According to r2SCAN, YMg2Ag (space group No. 63) has a volume of 23.3 Å³ per atom. At the r2SCAN level, Li2Ag3NpS6 (space group No. 12) shows a volume of 18.9 Å³ per atom. At the r²SCAN+U+rVV10 level, CsUVBr6 (space group No. 149) shows a volume of 39.6 Å³ per atom. According to r²SCAN+rVV10, Rb4U3PuTe8 (space group No. 166) has a volume of 38.8 Å³ per atom. At the r²SCAN+rVV10 level, PmPuBr5 (space group No. 11) shows a volume of 30.7 Å³ per atom. At the r2SCAN level, AlPuO3 (space group No. 221) shows a volume of 10.5 Å³ per atom. According to r2SCAN, RhIn5 (space group No. 140) has a volume of 22.5 Å³ per atom. At the r²SCAN+rVV10 level, Tl2H2Se (space group No. 12) shows a volume of 28.3 Å³ per atom. According to r2SCAN, Ba2Rh2Cu (space group No. 71) has a volume of 23.8 Å³ per atom. According to r2SCAN, V12FeGe3 (space group Pmmm) has a volume of 13.1 Å³ per atom. According to r2SCAN, SrZn2Ga3 (space group No. 191) has a volume of 19.5 Å³ per atom. According to r2SCAN, Mn2FeZnN (space group No. 123) has a volume of 11.8 Å³ per atom. At the r2SCAN level, Nb5Ru6Zn (space group No. 65) shows a volume of 15.3 Å³ per atom. According to r²SCAN+U+rVV10, KScCrCl6 (space group No. 15) has a volume of 27.2 Å³ per atom. At the r²SCAN+U level, Pr2ZnMnO6 (space group No. 12) shows a volume of 11.7 Å³ per atom. At the r2SCAN level, Pd6CuBi (space group No. 123) shows a volume of 15.7 Å³ per atom. According to r²SCAN+rVV10, NaPdBr4 (space group No. 14) has a volume of 26.8 Å³ per atom. At the r2SCAN level, Nd2Ni12As7 (space group No. 174) shows a volume of 13.9 Å³ per atom. According to r2SCAN, NaCu2PSe4 (space group No. 121) has a volume of 22.4 Å³ per atom. According to r2SCAN, Na2NpF6 (space group No. 5) has a volume of 12.5 Å³ per atom. According to r2SCAN, TiNbMnFe (space group No. 216) has a volume of 13.5 Å³ per atom. According to r²SCAN+rVV10, C12H8F3N3O (space group No. 2) has a volume of 9.5 Å³ per atom. According to r2SCAN, ZrTaRu2 (space group P4/mmm) has a volume of 16.5 Å³ per atom. According to r2SCAN, NaOsF8 (space group No. 129) has a volume of 12.1 Å³ per atom.